Computed values

- Li3PTeSe3 (Cm, No. 8): HSE06 mean distance from the Te site to its first shell of neighbours 2.449 Å
- ordered Ba2Sn0.5Si0.5Te4 (Pm, No. 6): r2SCAN mean distance from the Te site to its first shell of neighbours 2.626 Å
- ordered Zr0.5Ti0.5Te2Br2 (C2, No. 5): r2SCAN+D3(BJ) mean distance from the Te site to its first shell of neighbours 2.669 Å
- As2Te5 (Fdd2, No. 43): PBEsol (remark: doubtful: the result may have an error that comes from the set-up or the analysis) mean distance from the Te site to its first shell of neighbours 2.682 Å
- Mg2BeTe3 (Cc, No. 9): HSE06 mean distance from the Te site to its first shell of neighbours 2.473 Å
- AsTe2 (P21, No. 4): r2SCAN+D3(BJ) mean distance from the Te site to its first shell of neighbours 2.662 Å
- CsHTe3 (P21): r2SCAN mean distance from the Te site to its first shell of neighbours 2.560 Å
- CaBiTe3 (C2/m, No. 12): r2SCAN mean distance from the Te site to its first shell of neighbours 3.203 Å
- Cu2HfTe3 (P21/m, No. 11): PBEsol mean distance from the Te site to its first shell of neighbours 2.632 Å